When MgInCl3 (No. 194) is calculated with r²SCAN+rVV10, the mass per unit volume is 3.28 g cm⁻³, the decomposition energy ΔEd (compound minus competing phases) is 36 meV per atom and the cohesive energy is 3.39 eV atom⁻¹.

When MnFe3Al4 (No. 139) is calculated with r²SCAN, the mass per unit volume is 5.35 g cm⁻³, the decomposition energy ΔEd (compound minus competing phases) is 61 meV per atom, the cohesive energy is 4.15 eV atom⁻¹ and the N(EF) is 0.45 per eV per atom.

When Tl2CuAsO4 (No. 4) is calculated with r²SCAN+U, the mass per unit volume is 7.37 g cm⁻³ and the decomposition energy ΔEd (compound minus competing phases) is 22 meV per atom.

When BaCuSn2 (No. 63) is calculated with r²SCAN, the mass per unit volume is 6.60 g cm⁻³, the decomposition energy ΔEd (compound minus competing phases) is 22 meV per atom and the N(EF) is 0.45 per eV per atom.

When Ca3NbO6 (R-3) is calculated with r²SCAN, the mass per unit volume is 3.58 g cm⁻³, the decomposition energy ΔEd (compound minus competing phases) is 99 meV per atom, the cohesive energy is 5.95 eV atom⁻¹ and the N(EF) is 0.75 per eV per atom.

We ran r²SCAN+rVV10 on AgHgSbSe2 (No. 11) and found that its mass per unit volume is 6.87 g cm⁻³, its decomposition energy ΔEd (compound minus competing phases) is 128 meV per atom and its cohesive energy is 2.49 eV atom⁻¹.

We ran r²SCAN on Y4Ga2O9 (No. 14) and found that its mass per unit volume is 5.05 g cm⁻³, its decomposition energy ΔEd (compound minus competing phases) is 29 meV per atom and its cohesive energy is 6.46 eV atom⁻¹.

Experiment gives CaCl2 (C35, Pnnm) a density of 2.152 g/cm³. Experiment gives CaCl2 (Pnnm) a cohesive energy of 1217.4 kJ/mol (298 K, standard enthalpy of atomisation). When α-PbO2-type CaCl2 is calculated with r²SCAN, the mass per unit volume is 2.21 g cm⁻³, the decomposition energy ΔEd (compound minus competing phases) is -253 meV per atom and the cohesive energy is 4.30 eV atom⁻¹.

When LiSi3P3 (No. 55) is calculated with r²SCAN, the mass per unit volume is 1.99 g cm⁻³, the decomposition energy ΔEd (compound minus competing phases) is 48 meV per atom and the cohesive energy is 3.96 eV atom⁻¹.

We ran r²SCAN on YAlSi (No. 63) and found that its mass per unit volume is 4.07 g cm⁻³, its decomposition energy ΔEd (compound minus competing phases) is -10 meV per atom, its cohesive energy is 4.79 eV atom⁻¹ and its N(EF) is 0.28 per eV per atom.

When Gd3Ag4Cd2 (No. 139) is calculated with r²SCAN, the mass per unit volume is 9.21 g cm⁻³, the decomposition energy ΔEd (compound minus competing phases) is 56 meV per atom, the cohesive energy is 3.10 eV atom⁻¹ and the N(EF) is 0.32 per eV per atom.

When Tl2LaBr5 (Pnma) is measured, the density is 5.9 g/cm³ (single crystal, 5% Ce-doped). When Tl2LaBr5 (Pnma) is calculated with r²SCAN, the mass per unit volume is 5.88 g cm⁻³, the decomposition energy ΔEd (compound minus competing phases) is -35 meV per atom and the cohesive energy is 3.52 eV atom⁻¹.

We ran r²SCAN on PtTe5 (P-3m1) and found that its mass per unit volume is 7.37 g cm⁻³, its decomposition energy ΔEd (compound minus competing phases) is 64 meV per atom, its cohesive energy is 2.99 eV atom⁻¹ and its N(EF) is 0.03 per eV per atom.

We ran r²SCAN on CaTi2Bi2O (No. 123) and found that its mass per unit volume is 7.07 g cm⁻³, its decomposition energy ΔEd (compound minus competing phases) is 54 meV per atom, its cohesive energy is 4.44 eV atom⁻¹ and its N(EF) is 0.24 per eV per atom.

When ordered Sn0.5Ge0.5O2 (No. 65) is calculated with GGA-PBEsol, the mass per unit volume is 6.56 g cm⁻³ and the decomposition energy ΔEd (compound minus competing phases) is 46 meV per atom.

When LaRhTe (No. 216) is calculated with r²SCAN, the mass per unit volume is 8.01 g cm⁻³, the decomposition energy ΔEd (compound minus competing phases) is 27 meV per atom and the cohesive energy is 5.15 eV atom⁻¹.